{"compound": "Al4PtSrGe2", "space_group": "P4/mmm", "method": "DFT (r2SCAN)", "net spin moment [μB/atom]": 0.00}